## initially clean monoclinic HfO2(-111) with 10.7 O per nm² each replaced by 2 F, 1.31 nm^2 surface supercell
RPBE//r2SCAN+rVV10 results
remark: a rebuilt layer, which a real surface needn't reach
E_vac(modified) − E_vac(unmodified), each relative to the potential deep in the slab: 1.98 eV